Calculated properties

Hf₂PtCu, (110) thin film, t ≈ 9 Å, outermost Cu atoms replaced with Zn
functional: DFT-PBE
mean NN distance: 2.788 Å
thickness between the outermost atoms: 7.580 Å
nearest-neighbor distance between a substituted site and the rest of the film: 2.862 Å